Relaxed structures from a DFT study of Zr in place of one Ni atom 4.3 Å below the Al-terminated NiAl(100) surface

They can include metastable forms, forms that only their symmetry keeps from distorting, and reference structures, such as a clean host or a free molecule. Many lattices were held, and may come from another functional. Learned potentials proposed many of the starting structures, and made any amorphous part.

A slab (40 Al, 31 Ni and 1 Zr atoms), relaxed in rev-vdW-DF2 with the first 24 atoms held:
72
Lattice="8.1419 0 0 0 8.1419 0 0 0 25" pbc="T T F"
Al 2.035 0 5.5
Al 6.106 0 5.5
Al 0 2.035 5.5
Al 4.071 2.035 5.5
Al 2.035 4.071 5.5
Al 6.106 4.071 5.5
Al 0 6.106 5.5
Al 4.071 6.106 5.5
Ni 0 0 6.939
Ni 4.071 0 6.939
Ni 2.035 2.035 6.939
Ni 6.106 2.035 6.939
Ni 0 4.071 6.939
Ni 4.071 4.071 6.939
Ni 2.035 6.106 6.939
Ni 6.106 6.106 6.939
Al 2.035 0 8.379
Al 6.106 0 8.379
Al 0 2.035 8.379
Al 4.071 2.035 8.379
Al 2.035 4.071 8.379
Al 6.106 4.071 8.379
Al 0 6.106 8.379
Al 4.071 6.106 8.379
Ni 4.063 0.002 9.838
Ni 2.027 2.029 9.841
Ni 6.109 2.038 9.826
Ni 0.007 4.069 9.831
Ni 4.08 4.072 9.841
Ni 2.033 6.107 9.827
Ni 6.117 6.11 9.837
Ni 8.132 0 9.859
Al 6.085 0.005 11.267
Al 4.063 2.034 11.255
Al 8.138 2.044 11.272
Al 2.046 4.063 11.257
Al 6.137 4.076 11.258
Al 0.004 6.094 11.272
Al 4.076 6.112 11.254
Al 2.021 8.139 11.269
Ni 2.056 2.054 12.713
Ni 6.064 2.063 12.68
Ni 4.11 4.082 12.665
Ni 2.063 6.072 12.672
Ni 6.093 6.093 12.698
Ni 4.046 8.135 12.691
Ni 8.092 8.127 12.682
Ni 0.061 4.08 12.755
Al 6.071 0.02 14.133
Al 8.102 2.029 14.076
Al 6.142 4.071 14.142
Al 8.123 6.107 14.146
Al 2.006 8.093 14.092
Al 4.088 2.093 14.17
Al 2.14 4.104 14.183
Al 4.055 6.053 14.183
Ni 1.968 1.958 15.444
Ni 8.118 0.063 15.506
Ni 4.016 8.139 15.507
Ni 6.12 6.163 15.597
Ni 6.19 2 15.752
Ni 1.804 6.216 15.751
Zr 0.154 3.957 16.216
Ni 2.987 4.069 16.537
Al 5.477 4.13 16.763
Al 4.025 1.944 16.958
Al 3.873 6.192 16.998
Al 2.024 0.112 17.074
Al 5.837 8.044 17.093
Al 7.991 6.497 17.328
Al 7.815 1.434 17.576
Al 1.857 2.66 18.126

A slab (40 Al, 31 Ni and 1 Zr atoms), relaxed in rev-vdW-DF2 with the first 24 atoms held:
72
Lattice="8.1419 0 0 0 8.1419 0 0 0 25" pbc="T T F"
Al 2.035 0 5.5
Al 6.106 0 5.5
Al 0 2.035 5.5
Al 4.071 2.035 5.5
Al 2.035 4.071 5.5
Al 6.106 4.071 5.5
Al 0 6.106 5.5
Al 4.071 6.106 5.5
Ni 0 0 6.939
Ni 4.071 0 6.939
Ni 2.035 2.035 6.939
Ni 6.106 2.035 6.939
Ni 0 4.071 6.939
Ni 4.071 4.071 6.939
Ni 2.035 6.106 6.939
Ni 6.106 6.106 6.939
Al 2.035 0 8.379
Al 6.106 0 8.379
Al 0 2.035 8.379
Al 4.071 2.035 8.379
Al 2.035 4.071 8.379
Al 6.106 4.071 8.379
Al 0 6.106 8.379
Al 4.071 6.106 8.379
Ni 2.026 2.033 9.837
Ni 6.109 2.035 9.827
Ni 4.062 4.07 9.841
Ni 8.135 4.073 9.831
Ni 2.033 6.104 9.827
Ni 6.114 6.112 9.842
Ni 4.078 8.14 9.838
Ni 0.01 0 9.859
Al 6.121 0.003 11.27
Al 4.067 2.03 11.254
Al 8.137 2.049 11.272
Al 2.004 4.067 11.258
Al 6.095 4.078 11.257
Al 0.003 6.098 11.272
Al 4.078 6.107 11.255
Al 2.057 8.137 11.266
Ni 0.05 0.016 12.68
Ni 4.095 0.006 12.692
Ni 2.049 2.05 12.697
Ni 6.079 2.069 12.673
Ni 4.029 4.06 12.664
Ni 2.076 6.08 12.682
Ni 6.084 6.087 12.713
Ni 8.079 4.062 12.755
Al 6.135 0.047 14.092
Al 0.017 2.034 14.146
Al 1.999 4.071 14.142
Al 0.039 6.115 14.075
Al 2.07 8.125 14.132
Al 4.086 2.088 14.181
Al 5.997 4.038 14.182
Al 4.052 6.049 14.171
Ni 6.172 6.183 15.443
Ni 4.125 0.003 15.508
Ni 0.024 8.079 15.508
Ni 2.018 1.982 15.597
Ni 6.329 1.924 15.746
Ni 1.954 6.145 15.743
Zr 7.982 4.184 16.21
Ni 5.148 4.075 16.537
Al 2.657 4.016 16.764
Al 4.26 1.953 16.992
Al 4.113 6.201 16.962
Al 2.295 0.098 17.087
Al 6.118 8.029 17.074
Al 0.142 1.647 17.326
Al 0.33 6.698 17.574
Al 6.284 5.478 18.126

A slab (40 Al, 31 Ni and 1 Zr atoms), relaxed in rev-vdW-DF2 with the first 24 atoms held:
72
Lattice="8.1419 0 0 0 8.1419 0 0 0 25" pbc="T T F"
Al 2.035 0 5.5
Al 6.106 0 5.5
Al 0 2.035 5.5
Al 4.071 2.035 5.5
Al 2.035 4.071 5.5
Al 6.106 4.071 5.5
Al 0 6.106 5.5
Al 4.071 6.106 5.5
Ni 0 0 6.939
Ni 4.071 0 6.939
Ni 2.035 2.035 6.939
Ni 6.106 2.035 6.939
Ni 0 4.071 6.939
Ni 4.071 4.071 6.939
Ni 2.035 6.106 6.939
Ni 6.106 6.106 6.939
Al 2.035 0 8.379
Al 6.106 0 8.379
Al 0 2.035 8.379
Al 4.071 2.035 8.379
Al 2.035 4.071 8.379
Al 6.106 4.071 8.379
Al 0 6.106 8.379
Al 4.071 6.106 8.379
Ni 4.073 0.001 9.82
Ni 6.095 2.039 9.84
Ni 2.066 2.066 9.822
Ni 0.001 4.073 9.82
Ni 4.081 4.081 9.847
Ni 2.039 6.095 9.841
Ni 6.09 6.09 9.852
Ni 8.12 8.119 9.896
Al 2.104 0.014 11.182
Al 0.014 2.104 11.181
Al 5.992 8.128 11.25
Al 4.09 2.064 11.3
Al 2.063 4.09 11.3
Al 6.101 4.059 11.314
Al 8.127 5.991 11.251
Al 4.059 6.102 11.314
Ni 3.974 0.042 12.708
Ni 2.058 2.058 12.732
Ni 0.041 3.97 12.708
Ni 6.155 1.994 12.788
Ni 4.076 4.077 12.763
Ni 6.093 6.094 12.802
Ni 1.995 6.155 12.788
Zr 0.006 0.007 12.931
Al 6.122 4.023 14.241
Al 4.024 6.122 14.241
Al 4.102 2.125 14.311
Al 2.125 4.102 14.311
Al 8.117 5.788 14.338
Al 5.789 8.117 14.34
Al 2.254 0.215 14.451
Al 0.215 2.253 14.453
Ni 8.044 8.044 15.518
Ni 6.269 1.955 15.629
Ni 1.954 6.27 15.625
Ni 6.073 6.073 15.714
Ni 4.178 4.178 15.792
Ni 4.042 0.2 16.077
Ni 2.264 2.264 16.135
Ni 0.202 4.041 16.078
Al 1.922 0.043 17.185
Al 0.044 1.923 17.188
Al 6.219 4.065 17.151
Al 4.065 6.218 17.153
Al 8.122 6.182 17.168
Al 6.182 8.121 17.17
Al 4.372 2.208 17.292
Al 2.21 4.373 17.293
